crystal	symmetry	system	functional	remark	result
amorphous Ga-Zn oxide (Ga:Zn = 5:1)	-	Ga atom (bonded to 4 O; 3.34 Å from the defect) at an O vacancy holding one H (charge -1; as H on metal; the missing O was bonded to 3 Ga; nearest metals Ga at 1.6 Å, Ga at 1.7 Å, Ga at 2.2 Å, Ga at 3.2 Å and Ga at 3.3 Å)	r2SCAN	not checked against measurements; a learned potential made the glass; metals trap two of the electrons; without the cell's charged background, about 0.2 eV higher per unit of positive charge; with the core hole its sign may differ	Ga 1s BE shift (initial state only) vs. mean Ga BE of the defect-free film -0.03 eV; Ga 1s binding energy shift without final-state effects, relative to the same atom in the absence of the defect -0.08 eV
Si(111), with one H on each top Si atom	-	ordered monolayer of the alkene C9H10 (Si-H* + R-CH=CH2 → Si-CH2CH2R*, R = benzyl), 3.91 molecules per nm², 2 per cell	r2SCAN+rVV10 on rev-vdW-DF2 geometries	not checked against measurements	ΔE_rxn per molecule (vs uncoated surface + gas, negative if favourable) -1.91 eV
germanium	-	vacancy–H complex (Va(Ge)–H(i)), at the measured lattice, charge 0, spin 1/2, about Cs symmetry, nucleus: Ge with 4 Ge at 2.45 Å, 4.14 Å from the atom with the most spin	DD-PBE0 on HSE06 geometries	probably depends on the cell's size; sensitive to the k-mesh	local spin population from Voronoi analysis 0.030 electrons
gallium(III) arsenide	-	diffusion of interstitial Ge, path: the lowest for long-range travel, charge 0	r2SCAN	it may have changed its form; this method missed its lab check	diffusion barrier with -2% equibiaxial strain applied in the (001) plane (most favourable orientation) 0.996 eV
gaseous PdCl	-	name: palladium monochloride	G0W0@ωB97X-D3(BJ)//ωB97X-D3(BJ)	not checked against measurements	binding energy of the occupied level numbered 1 from the HOMO, degenerate sets counted once 9.8 eV; binding energy of the occupied level numbered 2 from the HOMO, degenerate sets counted once 10.1 eV; binding energy of the occupied level numbered 3 from the HOMO, degenerate sets counted once 10.5 eV; binding energy of the occupied level numbered 4 from the HOMO, degenerate sets counted once 11.1 eV; binding energy of the occupied level numbered 5 from the HOMO, degenerate sets counted once 11.8 eV; binding energy of the occupied level numbered 6 from the HOMO, degenerate sets counted once 11.8 eV
gas-phase oxidative addition Rh(C2H4)(acac) + HF ⟶ RhH(C2H4)F(acac)	-	acac: acetylacetonate	transition-state theory with Eckart tunneling on ωB97M-V//ωB97X-D3(BJ)	this method missed its lab check on rates; may be far slower at low pressure	log10 k_HPL at 100 °C (k in cm³/molecule/s) -15.4; log10 k_HPL at 200 °C (k in cm³/molecule/s) -14.9; log10 k_HPL at 300 °C (k in cm³/molecule/s) -14.6; log10 k_HPL at 400 °C (k in cm³/molecule/s) -14.3
aqueous-phase Si–N bond cleavage by H2O, assisted by H3PO4, at the SiF2-NH linkage of the ring SiF2NH(SiH2NH)3 (cluster model of silicon nitride)	-	with 3 extra explicit water molecules and 1 M etchant, via an associative route	r2SCAN-D4/SMD//B3LYP-D4	this method missed its lab check	Gibbs energy change ΔG for forming the prereaction complex from the separated reactants at 25 °C 19.1 kJ mol⁻¹; relative Gibbs energy of TS1 (Si-O formation, 25 °C, separated reactants taken as zero) 29.0 kJ mol⁻¹; free energy of intermediate 1 (adduct) at 25 °C with respect to the separated reactants 22.0 kJ mol⁻¹; Gibbs free energy of the second transition state (H transfer) relative to the separated reactants at 25 °C 22.5 kJ mol⁻¹; free energy of intermediate 2 (an adduct) with respect to the isolated reactants at 25 °C 8.9 kJ mol⁻¹; free-energy change at 25 °C on going from the isolated reactants to the third transition state (formation of the Si-O bond) 38.4 kJ mol⁻¹
rutile-phase GeO2 (space group P42/mnm) with 6.25% of the Ge atoms replaced by Sb (2.2×10²¹ cm⁻³)	-	neutral dopants on a regular lattice, r2SCAN cell of the dopant-free crystal, SOC off	TASK on r2SCAN geometries	not checked against measurements	Fermi level position with respect to the conduction band edge (EF − Ec) 1.382 eV
unsupported (111) nanosheet comprising 6 cationic layers of orthorhombic Pca21-ZrO2	-	c polar, 92 Å² 1×2 cell, 2 × (OH⁻ on the P+ surface, H⁺ on the P− surface), 2 La replacing Zr in the outermost cation layer at P+, 1 oxygen vacancy per cell	r2SCAN+rVV10	not checked against measurements	mean CN_eff(La) 6.2; average bond length d_avg at the La site 2.443 Å; average net Bader charge per La atom 2.19 e; distance between the two closest La atoms 7.28 Å; shortest La–vacancy distance d(La–V_O) 3.52 Å; bond-vector change averaged over bonds far from the dopants 0.00 Å
a-ZrO2/a-Al2O3 stack	-	O atom (bonded to 3 Al at 1.78 to 1.84 Å; 3.4 Å from the defect's centre; 4.6 Å into the amorphous Al2O3 from the other interface) at an O vacancy (charge +2; 5.2 Å into the amorphous Al2O3 from the interface) in a stack	r2SCAN ΔSCF on HSE06 geometries	atoms' shifts narrowly missed their lab check; one small model of the interface; includes a wider rearrangement of the stack	EB(O 1s, with defect) − EB(O 1s, same atom without defect) 1.74 eV
aluminium	Fm-3m	random distribution of Sb on the Al sublattice, defect-to-lattice-site ratio 12.0:100, frozen ions, orientationally averaged	r2SCAN + Kubo-Greenwood on PBEsol geometries	a cell changed shape, which a film might not allow	ρ0 11.3 uOhm cm; ρ_res/c (c = defect concentration) 0.94 μΩ cm per % of sites
Pt(001)/P4mm-BaTiO3(001)/Pt(001) junction in short circuit	-	single-domain BaO-terminated slab at -3% biaxial misfit strain, 17 cation layers thick, fcc Pt constrained to the slab's in-plane lattice, abrupt contacts	TASK on r2SCAN+rVV10 geometries	the same calculation in HSE06 missed its lab check	n-type SBH (polarization away from the interface) 0.67 eV; conduction-band offset from the electrode Fermi level (P toward the interface) 0.96 eV; p-type Schottky barrier with polarisation pointing away from the interface 2.05 eV; p-type SBH (polarization into the interface) 1.76 eV
interstitial O near the interface of amorphous Al2O3 on bixbyite In2O3(001)	-	7.5 Å into the bixbyite In2O3 from interface 1, bonded to 1 In + 2 O at charge +2, bonded to 4 In at charge -2	HSE06	one site in one model; this method missed its lab check; includes rebonding	vertical level above valence band of bixbyite In2O3 (charge +1 to 0) 2.69 eV; energy gained by relaxing the defect in charge state 0 from the geometry of charge state +1 1.58 eV; vertical level above valence band of bixbyite In2O3 (charge 0 to +1) 0.35 eV; energy gained by relaxing the defect in charge state +1 from the geometry of charge state 0 0.77 eV; configuration-coordinate difference ΔQ between the +1 and 0 charge states 3.3 amu^½ Å
ordered ZnSe0.25S0.75	P-43m	Bi substituting for Zn, alloy with an ordered atomic arrangement	r2SCAN	-	number of unpaired electrons in the +1 charge state 0.0; number of unpaired electrons in the 0 charge state 1; number of unpaired electrons in the -1 charge state 0.0
substrate-free ZrO2 film 6 cation layers thick, cut parallel to the (101) plane of the tetragonal P42/nmc crystal	-	Miller indices w.r.t. a = 3.6, b = 3.6, c = 5.2 Å, 1 by 2 supercell, clean, 1 Si_Zr per 91 Å², dopants in the middle of the film	r2SCAN+rVV10	not checked against measurements; the k-mesh can miss a band edge	ionisation potential averaged over the two faces 7.24 eV; electron affinity averaged over both surfaces 2.83 eV; calculated E_gap (counting any surface states) 4.41 eV
indium gallium zinc oxide	P2/m	Ga–vacancy complex (Ga(Zn)–Va(In)), with an ordered cation distribution, In sublattice site surrounded by 6 O at 2.19 Å on average, net spin moment 2 μB when the charge is +2 and 1 μB when it is +1	r2SCAN + one-dimensional multiphonon theory with HSE06 coupling	the same atoms are lower as another defect; one charge would lose its carrier to a band; from an extrapolated curve; other routes probably dominate; such values missed their lab check badly, and real capture can be far faster	electron capture cross-section σn at room temperature via direct multiphonon emission, defect charge q = +2 before capture 6.6e-20 cm²
ruthenium metal	P6_3/mmc	random distribution of Sn on the Ru sublattice, N_defects/N_sites = 6.2/100	PBEsol	-	d_min(Sn–Sn) 2.86 Å; minimum interatomic distance r_min for Sn-Ru pairs 2.63 Å; d_min(Ru–Ru) 2.52 Å
scission of the hafnium–oxygen bond of Hf(OH)3-OTi(OH)3, a cluster model of doped or mixed HfO2, by HF in water	-	3 additional explicit H₂O, etchant at 1 mol L⁻¹, path starting with binding of the new group at the metal center	ωB97M-V/C-PCM//B3LYP-D4	this method missed its lab check; includes the metal's uptake of water; the metal may hold too few waters; forms with a further bridge, which can be much lower, were left out	ΔG(IM2) relative to isolated reactants (bond unbroken, new metal-bound group other than H₂O, T = 25 °C) -109.1 kJ mol⁻¹
indium(III) arsenide	F-43m	under (001)[100] shear, all other stress components relaxed	PBEsol	-	τ_true at shear strain γ = 1.4% 0.50 GPa; τ_true at shear strain γ = 3.5% 1.25 GPa; τ_true at shear strain γ = 7% 2.49 GPa; τ_true at shear strain γ = 10.5% 3.70 GPa; τ_true at shear strain γ = 14% 4.82 GPa; τ_true at shear strain γ = 17.5% 5.82 GPa
ordered In0.25Al0.75As	P-43m	Er substituting for In, alloy with an ordered atomic arrangement	DD-RSH-CAM	-	single stable charge state of the dopant 0.00 e
tetragonal barium titanium oxide	P4mm	Se substituting for O, lattice site of multiplicity 1 and Wyckoff letter b, bonded to 2 Ti, bond lengths averaging 2.05 Å	r2SCAN with HSE06 band edges	the perfect host is probably unstable at 0 K; a further charge may be stable	highest stable charge state 4 e; lowest thermodynamically stable charge state 0.00 e
gas-phase dissociative ionization e⁻ + GaBr3(OMe2) → GaBr3 + Me2O⁺ + 2 e⁻	-	-	CCSD(T)//ωB97X-D3(BJ)	not checked against measurements	thermodynamic threshold (T = 0 K) 10.96 eV
gaseous Mo(CO)2(N2)	-	name: dicarbonyl(dinitrogen)molybdenum	binary-encounter-Bethe (BEB) theory on G0W0 levels//ωB97X-D3(BJ)	not checked against measurements	total electron-impact ionization cross section at 50 eV 15.5 Å²; total electron-impact ionization cross section at 70 eV 16.6 Å²; total electron-impact ionization cross section at 100 eV 16.4 Å²; total electron-impact ionization cross section at 200 eV 13.4 Å²; total electron-impact ionization cross section at 500 eV 8.12 Å²; total electron-impact ionization cross section at 1000 eV 4.98 Å²
α-aluminium oxide	-	Ge–Zr complex (Ge(Al)–Zr(Al)), charge +1, spin 1/2, about C3 symmetry, nucleus: Zr with 6 O at 2.04 to 2.08 Å, part of the defect, 2.74 Å from the atom with the most spin	DD-PBE0 on HSE06 geometries	this charge is never the stable one; the isotropic part is numerically unsure by about 3 MHz; the isotropic part lacks core polarization	isotropic component of the ⁹¹Zr hyperfine tensor 13.5 MHz